compound, space group, system, method, remark, isotropic ⁹¹Zr HFCC [MHz]
monoclinic ZrO2, P21/c, "Cl on O's site next to a vacancy of O, charge +2, spin 1/2, on the O site with 3 Zr at a mean 2.09 Å and the O site with 3 Zr at a mean 2.09 Å, about C1 symmetry, nucleus: Zr with 6 O at 2.03 to 2.29 Å and 1 Cl at 2.55 Å, 6.07 Å from the atom with the most spin", PBEsol on HSE06 geometries, "hardly checked against measurements for such a metal; much of the isotropic part may be the PAW potential's error; the isotropic part is numerically unsure by about 3 MHz; the orbital term is left out, and may be large; the isotropic part lacks core polarization", -12.9
ordered Hf0.5Zr0.5O2, "Pc, monoclinic", "Si–vacancy complex (Si(Hf)–Va(O)), polar orthorhombic phase, Hf and Zr in alternate (001) planes, charge +1, spin 1/2, on the O site with 2 Hf and 2 Zr at a mean 2.19 Å, about C1 symmetry, nucleus: Zr with 6 O at 2.06 to 2.27 Å, 3.4 Å from the atom with the most spin", DFT-HSE06, "hardly checked against measurements for such a metal; this charge is never the stable one; much of the isotropic part may be the PAW potential's error; the isotropic part is numerically unsure by about 3 MHz; the orbital term is left out, and may be large; the isotropic part lacks core polarization", -4.35